First-principles data

Task: estimate the PBE result for Sc2Fe3Si (P63/mmc).
Answer: computed band gap on the k-point mesh, which may exceed the true gap (0 if below 0.1 eV) 0.00 eV